## Y2CrFeIn (#51), m/n superlattice, m = 2, n = 2
DFT (r2SCAN) results
mean interatomic distance between chromium and its 2 nearest neighbouring atoms: 2.110 Å